{"compound": "Hf₈CN₅", "space_group": "Cm", "system": "neutral interstitial oxygen, 28-site supercell, all Δμ = 0 relative to the elemental phases", "method": "MS-B86bl", "remark": "doubtful: it includes the strain energy of another functional's geometry", "formation energy [eV]": -4.65}
{"compound": "GeSi3C3Sn", "space_group": "C2", "system": "neutral Sn-on-Si antisite (next to 2 C), 32-atom cell, from the pure elements", "method": "LDA", "remark": "doubtful: it includes the strain energy of another functional's geometry", "formation energy [eV]": 1.89}
{"compound": "Zr₃Ta₂Ti₃Si₈", "space_group": "Pm", "system": "neutral vacancy on the zirconium sublattice (site 1 of 3), 32-site supercell, all Δμ = 0 relative to the elemental phases", "method": "r²SCAN", "formation energy [eV]": 3.37}
{"compound": "Hf₄ZnN₂", "space_group": "P2₁/m", "system": "neutral hafnium antisite on the zinc site, 28-site supercell, all Δμ = 0 relative to the elemental phases", "method": "HSE", "remark": "doubtful: it includes the strain energy of another functional's geometry", "formation energy [eV]": 3.36}